HSE predicts that the Si₂N dangling-bond center near the Si(001)–Si4O5N2 interface after F addition (4.5 Å into the amorphous Si4O5N2 from interface 2) (remark: one site in one model; the site was built around H, so may be tight; a lower structure may be missing; not checked against measurements) has a binding energy (positive if bound) relative to interstitial F 4.7 Å into the amorphous Si4O5N2 (Fermi level at the VBM of Si) of -0.49 eV, a binding energy (positive if bound) relative to interstitial F 4.7 Å into the amorphous Si4O5N2 (Fermi level at mid-gap of Si) of -1.61 eV and a binding energy (positive if bound) relative to interstitial F 4.7 Å into the amorphous Si4O5N2 (Fermi level at the CBM of Si) of -2.74 eV.